Calculated properties

When Ba3FeWN5 (space group P-1) is calculated with r2SCAN meta-GGA, the calculated lowest direct bandgap is 0.97 eV. We ran r2SCAN+rVV10 on Ga3TiS6 (space group P-31m) and found that its volume per atom is 20.8 Å3/atom. We ran DFT-LDA on AlCo₇ (space group Im3̄m, no. 229) (compare: mixture) and found that its LDA equilibrium volume is 10.38 Å3/atom, its formation energy in the local density approximation is -0.030 eV/atom and its largest magnetic moment on any atom from DFT-LDA is 1.62 μ_B. When TlNi2Te3 (space group P-3m1) is calculated with r2SCAN+rVV10, the enthalpy of formation is -0.26 eV/atom. We ran r2SCAN+U on Cd4NiO5 (space group R-3m) and found that its volume per atom is 12.2 Å3/atom. We ran r2SCAN+rVV10 on BaAuGaSe3 (space group P4cc) and found that its magnetic moment per atom is 0.00 μB/atom. When V₄Cu₁₁O₁₆ (space group P4̄m2, no. 115) is calculated with r2SCAN meta-GGA (remark: the magnetic order is undecided), the magnetic moment per atom is 0.03 μB/atom. We ran r2SCAN meta-GGA on Ti₄K₇Cs₂HF₂₆ (space group Cm, no. 8) and found that its magnetic moment per atom is 0.00 μB/atom. When PdNb₃ (space group Pm3̄n, no. 223) is calculated with PBEsol with the coupling to phonons, the Sommerfeld constant γ is 30.89 mJ/(mol K²). We ran r2SCAN+rVV10 on Si₃As₂Se₃ (space group C2, no. 5) and found that its volume per atom is 23.5 Å3/atom. We ran r2SCAN meta-GGA on Co₂ThY (space group I4₁md, no. 109) and found that its site magnetic moment (max.) is 1.51 μ_B, its μ_0M_s is 0.00 T, its abs(P(EF)) is 0.00 % and its energy change from FM to the most stable non-FM ordering is -29 meV per magnetic atom. When AlSc₂N₃ (space group Pmn2₁, no. 31) is calculated with r2SCAN meta-GGA, the crystal density is 3.90 g/cm3, the signed distance to the hull of all other phases (positive above) is 148 meV/atom and the atomization energy per atom is 6.18 eV/atom. When Zr₂HfN₄ (space group Pnma, no. 62) is calculated with r2SCAN meta-GGA, the volume per atom is 12.5 Å3/atom. When ZrSi2N4 (space group Cc) is calculated with r2SCAN meta-GGA, the crystal density is 3.92 g/cm3, the signed distance to the hull of all other phases (positive above) is 131 meV/atom and the atomization energy per atom is 6.21 eV/atom. We ran r2SCAN+rVV10 on Sb₂Se₂S (space group Pnma, no. 62) and found that its enthalpy of formation is -0.29 eV/atom. When CaF₂ (space group C2/m, no. 12) is calculated with r2SCAN meta-GGA, the bulk modulus B is 42 GPa. When CaF2 (Fm-3m) is measured, the bulk modulus is 82 GPa. When BaLi₄Te₃ (space group R3̄m, no. 166) is calculated with HSE06 hybrid DFT, the calculated Eg is 2.73 eV. We ran r2SCAN meta-GGA on FeMgCaTe₃ (space group P2₁/m, no. 11) (remark: the magnetic order is undecided) and found that its site magnetic moment (max.) is 2.88 μ_B, its μ_0M_s is 0.18 T, its abs(P(EF)) is 19 % and its energy change from FM to the most stable non-FM ordering is 0.0 meV per magnetic atom. We ran r2SCAN+rVV10 on Ni4AgZn4Al (space group P4/m) and found that its volume per atom is 12.2 Å3/atom. When Nb₃CaO₆ (space group Immm, no. 71) is calculated with r2SCAN meta-GGA, the site magnetic moment (max.) is 0.18 μ_B, the μ_0M_s is 0.00 T and the energy change from FM to the most stable non-FM ordering is -9 meV per magnetic atom. We ran r2SCAN meta-GGA on Y₃B (space group P6₃22, no. 182) and found that its volume per atom is 27.3 Å3/atom. We ran r2SCAN meta-GGA on the Rh₂Fe₂H(0 1 0) surface (space group Cmce, no. 64) and found that its electron work function is 4.72 eV. When GaIn₃Fe₂CoO₁₀ (space group R3m, no. 160) is calculated with r2SCAN+U, the spin-spiral stabilization energy relative to the most stable collinear configuration is 8.7 meV per magnetic atom, the twist rate of the spin spiral is 359 ° per nm, the modulation period of the spiral spin structure is 10 Å and the deviation from collinearity of the nearest mutually rotated spins in the spin spiral is 60 °. We ran r2SCAN+U on Mg2ZrO4 (space group P4122) and found that its calculated lowest direct bandgap is 5.08 eV.